Ba6Ca5Mg4Sr (space group C2/m) by HSE06 → density of states within about 0.4 eV of the Fermi level 0.901 states/eV per atom
T′-lanthanum cuprate, Lu_La defect, 1/10 substitution by GGA-PBEsol → density of states within about 0.4 eV of the Fermi level 0.245 states/eV per atom
(10-10)-oriented CoRh2 surface (space group P-3m1), 6.8 Å thin film by HSE06 → density of states within about 0.2 eV of the Fermi level 0.484 states/eV per atom, spin polarisation near the Fermi level -38.38 %, largest spin moment on one atom 2.339 μB
ZrRhAs (space group P-62m), (10-10) surface, 22.9 Å film by HSEsol (remark: doubtful: the cell's symmetry or starting geometry may have kept it from a lower structure) → work function 3.58 eV
As2PdY2 (space group P6_3mc), Ni_Pd defect, 1/8 substitution by HSE06 → substitution energy 0.49 eV
(110)-oriented CTeY3 surface (space group Cmcm), 14.6 Å thin film by PET-MAD-S 1.6 (machine-learned potential) → surface energy 1.19 J/m2
MgPd2Y (space group P4/mmm), neutral Vac_Y defect, 32-atom cell, chemical potentials of the pure elements by HSE06 (remark: doubtful: it includes the strain energy of another functional's geometry) → formation energy 2.27 eV
manganese selenide (space group Pmm2), Ag_Mn defect (7-fold site), 1/12 substitution by HSE06 (remark: doubtful: the moment doesn't fit the electron count, so bands are partly filled on this k-mesh) → computed widest gap near the Fermi level 1.314 eV, computed gap between filled and empty levels 0.000 eV, net spin moment of the cell 4.5 μB, largest spin moment on one atom 4.439 μB; vs measured: undoped MnSe (NaCl type, Fm-3m): band gap = 2.5 eV